With rev-vdW-DF2, we obtain for the band of the rock of GeH2 bonded to two Ge (mixed with the rock of GeH2 bonded to Ge; one mode per cell) at the reacting site after the step Ge2H6(g) → Ge2H5* + H* (at neighbouring atoms of two dimers in one row (bare Si and bare Ge)) on clean 2×1-reconstructed Si(001) surface (2.4 nm² cell) (remark: the product may have lower forms; less sure, as it couples to atoms that were held) a harmonic wavenumber of 315 cm-1.

With rev-vdW-DF2, we obtain for adsorbed BH on Rh(100) (remark: this method missed its lab check; some starts fell apart, so it may be short-lived) a formation energy (against BH3(g) and H2(g)) of -2.48 eV.

Calculations on B on Ga's site next to a vacancy of Ga in zinc-blende GaAs (F-43m) (charge 0, spin 3/2, about Cs symmetry, nucleus: As with 3 Ga at 2.45 to 2.46 Å, 4.33 Å from the atom with the most spin) with r²SCAN on HSE06 geometries (remark: the ground state is unsure) yield a net spin on the atom (in its Voronoi cell) of 0.540 electrons.

Calculations on interstitial oxygen near the interface between Si₂N₂O and Si(001) (1.8 Å into the Si from interface 2, bonded to 2 Si at charge 0, bonded to 2 Si at charge -2) with hybrid DFT (HSE06) (remark: one site in one model; this method missed its lab check) yield an isotropic Si-29 hyperfine coupling of the atom with the most spin (charge state -1) of -126.7 MHz.

Calculations on a vacancy of Hf in HfZrO4 (Pc) (net spin 0 μB at charge 0 and 1 μB at charge -1) with DD-r²SCAN + one-dimensional multiphonon theory with HSE06 coupling (remark: the same atoms are lower as another defect; a lower electronic state was found; the carrier changes its orbital on the way; one vibration describes it poorly; the host also self-traps holes; other routes probably dominate; such values missed their lab check badly, and real capture can be far faster) yield a direct multiphonon capture cross-section at 300 K (hole capture at charge -1) of 2.7e-19 cm².

Calculations on the step NH₃* → NH₂* + H* on hfac-precovered Ir(211) (1.6 hfac/nm²) (1.82 nm² cell, hfac: hexafluoroacetylacetonate) with r²SCAN+rVV10//rev-vdW-DF2 (remark: the same calculation in rev-vdW-DF2 missed its lab check on clean surfaces' barriers) yield an activation barrier from the adsorbed reactant of 1.15 eV and a reverse activation barrier from the separately adsorbed products of 1.54 eV.

Calculations on the aqueous oxidation of the Si-H bond of SiH-H on an edge of a ten-atom cage cut from silicon and capped with H, as on a (100) face (a cluster model of silicon) by ClO⁻ (3 further explicit waters, etchant at 1 mol/L, multistep oxidation) with B3LYP-D4/C-PCM (remark: this method missed its lab check; only the oxidant's O transfer was searched, and its Cl transfer may be much faster) yield a Gibbs energy rise at 25 °C (between the two points that set ωB97M-V's barrier) of 75.2 kJ/mol.

Calculations on one impact of a neutral 25 eV N atom on rearranged form of bare β-Si3N4(0001) (incident along the normal, aimed at a point 0.1 Å from the highest Si atom, on a line that passes 0.10 Å from Si 0.6 Å below the top and 1.66 Å from N at the top, slab at 0 K, depths below the host's highest atom, negative above it) with r²SCAN molecular dynamics (remark: one trajectory, not a mean) yield a depth of the projectile (at 26.6 fs) of -1.08 Å, a depth of the projectile (at 36.4 fs) of -1.67 Å and a depth of the projectile (at 45.6 fs) of -2.21 Å.